Zr2SnPtSe4Te4 (space group Cm) | rev-vdW-DF2 (remark: doubtful: it includes the strain energy of another functional's geometry) | energy of mixing from ZrPtSe2Te2 and ZrSnSe2Te2 in the Pm structure: 14.78 meV/atom